an O vacancy in amorphous InGaZnO4 (cooled at 3 K/ps), 168-atom sample no. 3 by HSE06 (relaxed in HSE06) (remark: a learned potential made the glass; not checked against measurements; the RPA puts such levels lower in energy) → transition level below conduction band (+2/0, between each charge's most stable site) -0.10 eV
reaction Mo(PhMe)* + O* → Mo(cyclo[C(CH2)CHCHCHCHCH])* + OH* on Mo(110) by harmonic transition-state theory on optB88-vdW//rev-vdW-DF2 (remark: the same calculation in rev-vdW-DF2 missed its lab check on barriers; the barrier may be far too high, as the path may not begin at the reactant's lowest pose) → log10 of the forward rate constant in s⁻¹ (200 °C, per site at unit coverages) -7.8, log10 of the forward rate constant in s⁻¹ (300 °C, per site at unit coverages) -4.2, log10 of the forward rate constant in s⁻¹ (400 °C, per site at unit coverages) -1.7, log10 of the backward rate constant in s⁻¹ (300 °C, per site at unit coverages) 0.1
α-quartz SiO2 in P3221, Ge on Si's site next to a vacancy of O, charge -1, spin 1/2, about C1 symmetry, nucleus: O with 1 Si at 1.57 Å and 1 Ge at 1.87 Å, 1.87 Å from the atom with the most spin by r2SCAN on HSE06 geometries (remark: a lower, rearranged state exists; in a test radical the isotropic part was over 25% off the all-electron value) → isotropic ¹⁷O hyperfine coupling a -152 MHz, axial ¹⁷O hyperfine coupling b (A∥ = a + 2b) -13.7 MHz
TiSi$_2$(001) (Strukturbericht C54, clean surface), C atom (in C5H5Co; bonded to H, 2 C and Co; one of 5 alike) of reacted CoCp(CO)2 (split into C5H5Co (on Si and Ti), CO (on Ti) and CO (on Si and Ti)), coverage 0.64 × 10¹⁴ cm⁻² by r2SCAN ΔSCF on r2SCAN+rVV10 geometries (remark: its lab check passed, but had no case like this; the thin slab distorts; the surface is metastable, as it has a lower form; other products may be lower) → core-level C 1s binding energy (from the Fermi level, calibrated to one measured line) 284.45 eV
RuO$_2$ in P4$_2$/mnm, tetragonal, H trapped at a vacancy of O, H with 3 Ru and 1 O neighbors by r²SCAN (remark: run without spin, though r2SCAN would give the crystal moments; rough, from a coarse k-mesh) → relaxation volume -1.9 Å³
amorphous HfO$_2$ with 6.7 OH/nm², reaction Hf(NMe2)4 → HfC8H24N4(H)* (in which the surface's O-H bond parts, with what it took from the surface in brackets; Hf(NMe2)4 = tetrakis(dimethylamido)hafnium) at a full inhibitor layer of iodoethane (bound by EtI → C2H5* + I*; 1.7 per nm²), less one molecule per cell,, A = 1.19 nm², P = 10 Pa by transition-state theory on rev-vdW-DF2//r2SCAN+rVV10 (remark: not checked against measurements; one patch of a glass that a learned potential made; the product can fall back, so it assumes a further step that takes 1 s; with estimated vibrations) → log10 of the net rate per site in s⁻¹, ignoring competing reactions (150 °C) 0.8, log10 of the net rate per site in s⁻¹, ignoring competing reactions (250 °C) -3.3, log10 of the net rate per site in s⁻¹, ignoring competing reactions (350 °C) -6.1
amorphous In-Ga-Zn oxide (In:Ga:Zn = 2:1:2), Zn atom (bonded to 5 O; to 4 O without the defect; 3.10 Å from the defect) at an O vacancy holding two H (charge +2; as one H on metal and a hydroxyl; the missing O was bonded to 1 In, 1 Ga and 2 Zn; nearest metals Zn at 1.8 Å, Zn at 2.0 Å, Ga at 2.2 Å, In at 2.9 Å and Zn at 3.3 Å) by LAK on r2SCAN geometries (remark: such values missed their lab check; a learned potential made the glass) → quadrupole coupling C_Q of ⁶⁷Zn 26.0 MHz
mono-H-terminated Si(100)-(2×1) (one H bonded to each dimer atom), etch step (*Si)2(*SiH)SiH + H2O(g) → (*Si)2SiH(OH) + *SiH2 (H2O breaking the Si-Si dimer bond), in-plane supercell area: 1.18 nm2 by rev-vdW-DF2//r2SCAN+rVV10 (remark: not checked against measurements) → adsorption energy before reaction (negative if bound) -0.21 eV, reaction energy (from the separated reactants to the product) -0.71 eV, reaction energy (from the separated reactants to the product, at the best site found) -0.77 eV
c-[CCH(O)CH$_2$CH$_2$CCHCH$_2$CH$_2$]* + O* → c-[CCH(O)CH$_2$CH$_2$CCHCH$_2$CH]* + OH* on Rh(111) by harmonic transition-state theory on r2SCAN+rVV10//rev-vdW-DF2 (remark: the same calculation in rev-vdW-DF2 missed its lab check on barriers; only an estimate, as no saddle converged; the slab's lower magnetic state isn't used) → log10 of the forward rate constant in s⁻¹ (200 °C, per site at unit coverages) 1.7, log10 of the forward rate constant in s⁻¹ (300 °C, per site at unit coverages) 3.8, log10 of the forward rate constant in s⁻¹ (400 °C, per site at unit coverages) 5.2, log10 of the backward rate constant in s⁻¹ (300 °C, per site at unit coverages) 1.8
NiSi in Pnma, orthorhombic, MnP prototype, b < a < c setting, [011] tensile loading, other stresses relaxed to zero by PBEsol (remark: not checked against measurements; the functionals may not fail in the same way; not well converged with the k-mesh, so an early peak may not be real) → engineering tensile strain at the peak stress 8.2 %
hydroxylated α-Al$_2$O$_3$(0001) with a bridging OH density of 15.3 nm⁻², gain peak (mostly the O-H stretch of OH bonded to two Al; the lower in wavenumber of 2 such) in the infrared difference spectrum (after less before, reacting groups only, field normal to the surface, 20 cm-1 line width) of the step O-H* + O-HfCl3* → (O)2HfCl2* + HCl (earlier: HfCl4 binds at O-H and loses Cl as HCl), slab model with a cell area of 1.4 nm² by r2SCAN+rVV10 (remark: such values missed their lab check in r2SCAN+rVV10; the product may have lower forms) → harmonic wavenumber 3775 cm-1
the reaction HI* → H* + I* on Si-terminated NiSi2(111) by r2SCAN+rVV10//rev-vdW-DF2 (remark: not checked against measurements) → reaction energy (each species adsorbed separately) -1.64 eV
GeS$_2$ (amorphous), one H2 molecule, single-cell bottleneck in a ring containing 9 germanium and 8 sulfur atoms, center-to-nearest-atom distance 2.37 Å in the pristine glass, closest approach 2.49 Å between H and S by r2SCAN+rVV10 (remark: a learned potential made the glass; the top is approximate, as no saddle converged) → length of the hop over the barrier 4.4 Å, largest net move of an atom of the glass in the hop over the barrier 0.3 Å, barrier of that single hop from its shallower side (at coarser settings) 0.12 eV, barrier of that single hop from its deeper side (at coarser settings) 0.34 eV
adsorbed CNC on Co(0001) by rev-vdW-DF2 (remark: this method missed its lab check) → formation energy (against CH4(g), NH3(g) and H2(g)) 4.37 eV
the reaction CCHCHCHO* → CCHCHCO* + H* on Ru(10-11) by harmonic transition-state theory on optB88-vdW//rev-vdW-DF2 (remark: the same calculation in rev-vdW-DF2 missed its lab check on barriers) → log10 of the forward rate constant in s⁻¹ (200 °C) 10.0, log10 of the forward rate constant in s⁻¹ (300 °C) 10.5, log10 of the forward rate constant in s⁻¹ (400 °C) 10.9, log10 of the backward rate constant in s⁻¹ (300 °C, per site at unit coverages) 6.5
β-Si3N4 in P63/m, B on Si's site, charge -1, Cs symmetry, local vibrational mode: the highest of 3, mostly of atoms other than the defect's B, in a phonon gap by r²SCAN → share of the mode's kinetic energy (on an N 1.62 Å from the defect's B) 0.31, share of the mode's kinetic energy (on an N 1.60 Å from the defect's B) 0.26, share of the mode's kinetic energy (on a nearby Si, the highest in share of 3 such) 0.09, share of the mode's kinetic energy (on a nearby Si, the 2nd highest in share of 3 such) 0.06, share of the mode's kinetic energy (on a nearby Si, the 3rd highest in share of 3 such) 0.03
gas-phase dissociative ionization e⁻ + Ru(dmbd)(CO)3 → Ru(CO)3⁺ + dmbd + 2 e⁻, dmbd: 2,3-dimethylbutadiene by ωB97M-V//ωB97X-D3(BJ) (remark: not checked against measurements) → thermochemical threshold energy at 0 K 10.03 eV
tetragonal P42/nmc ZrO$_2$ with Ti substituting 6.25% of the cations, ε$_{xx}$ = ε$_{yy}$ = -1% referred to the polar phase's (001) plane, this phase's own lowest-energy orientation, one SQS realization, Zr$_{30}$Ti$_2$O$_{64}$ by PBEsol (remark: not checked against measurements) → mean optical permittivity 5.65
P21/c ZrO$_2$ with 6.25% of the cations replaced by Ge, ε$_{xx}$ = ε$_{yy}$ = +1% referred to the polar phase's (001) plane, this phase's own lowest-energy orientation, one SQS realization, Zr$_{30}$Ge$_2$O$_{64}$ by r2SCAN+rVV10 → mean Bader charge of Ge 2.53 e, mean Bader charge of Zr 2.68 e, mean Bader charge of O -1.34 e
Mo self-diffusion along the coincidence interface of Mo(110) with Si-terminated 3C-SiC(111), matched at 6:5 surface cells, rotated by 19.5°, SiC strained by 2.3% and 0.2% by r²SCAN (remark: this method missed its lab check; an idealized interface) → migration barrier of the Mo vacancy (along [-111]) 1.57 eV, migration barrier of the Mo vacancy (along [1-12]) 1.99 eV, migration barrier of the Mo self-interstitial (along [-111]) 0.42 eV, migration barrier of the Mo self-interstitial (along [1-12]) 0.57 eV